crystal & symmetry & case & method & remark & result \\
\hline
Al$_3$Sc & Pm-3m & Ga replacing Al at the coherent twin interface with (111) twin plane, a mirror twin, relative to its site in the bulk & RPBE on rescaled r2SCAN geometries (VASP) & not checked against measurements & relative energy of the site adjacent to 8 Al and 4 Sc atoms at a distance of 0.0 Å from the middle of the fault -0.028 eV; relative energy of the site adjacent to 8 Al and 4 Sc atoms at a distance of 2.3 Å from the middle of the fault 0.020 eV \\
Au & Fm-3m & Te on Au's site at the coherent twin boundary on (111), relative to its site in the bulk & PBEsol on rescaled r2SCAN geometries (VASP) & not checked against measurements & site energy at 0.0 Å from the fault center (hexagonal stacking) -0.078 eV; E$_{seg}$ (cubic stacking, 2.4 Å from the fault midplane) -0.072 eV \\
CdSe & P6$_3$mc & substitutional Ag solute on the Cd site at the (0001) deformation fault (I2), charge -1, relative to its site in the bulk on the polar fault's lower-energy side & PBEsol on rescaled r2SCAN geometries (VASP) & not checked against measurements; uncertain by about 0.01 eV from the potential step across the fault & relative energy of the site with local cubic stacking 0.4 Å from the fault midplane on the cation-face side 0.010 eV; site energy E$_{site}$ in cubic (ABC) stacking at a distance of 3.1 Å from the central plane of the fault in the anion-face direction 0.038 eV; site energy at 4.0 Å from the fault center toward the cation face (hexagonal stacking) -0.003 eV \\
InAs & F-43m & Cu interstitial at the (111) intrinsic stacking fault, charge +1, relative to its lowest site in the bulk on the polar fault's lower-energy side & r2SCAN (VASP) & not checked against measurements; uncertain by about 0.005 eV from the potential step across the fault & site energy E$_{site}$ for a position adjacent to 3 As and 3 In, offset 1.8 Å from the middle of the fault toward the cation-polar face 0.036 eV \\
Pt & Fm-3m & Co impurity on the (111) surface, unreconstructed, with the B step (close-packed, with a triangular microfacet), on the vicinal (332) surface with terraces 12.8 Å wide, one Co per 8.3 Å of step, relative to Co in place of a top-layer Pt atom in the terrace's middle & PBEsol & not checked against measurements & site energy for substitution of a step-edge Pt atom -0.05 eV; site energy E$_{site}$ of an impurity substituting for an outermost-layer Pt atom at the bottom of the step 0.02 eV; site energy as a step-attached adatom (extra Pt atom referenced to the bulk) 0.38 eV; site energy of the solute adsorbed on the terrace, with a bulk reservoir for the extra platinum atom 1.10 eV \\
C & Fd-3m & Se on C's site at the intrinsic stacking fault on (111), charge 0, relative to its site in the bulk & PBEsol on rescaled r2SCAN geometries (VASP) & not checked against measurements; a lower structure may be missing & site energy at 0.3 Å from the fault center (hexagonal stacking) -0.663 eV; site energy at 1.8 Å from the fault center (hexagonal stacking) -0.333 eV \\
BAs & F-43m & Sb replacing B at the coherent twin interface with (111) twin plane, a rotation twin, charge 0, relative to its site in the bulk & PBEsol on rescaled r2SCAN geometries (VASP) & not checked against measurements & relative defect energy ΔE at a hexagonal (h) site 1.1 Å from the fault mid-plane towards the anion-polar face 0.006 eV; relative energy of the site with local cubic stacking 1.7 Å from the fault midplane on the cation-face side -0.364 eV \\
Mo & Im-3m & Sb impurity on the (110) surface, unreconstructed, with the step along [1-11], on the vicinal (5 4 -1) surface with terraces 11.5 Å wide, one Sb per 8.1 Å of step, relative to Sb in place of a top-layer Mo atom in the terrace's middle & RPBE on rescaled PBEsol geometries & not checked against measurements; the guest largely left this site as it relaxed & site energy E$_{site}$ of an impurity substituting for an outermost-layer Mo atom at the bottom of the step 1.31 eV \\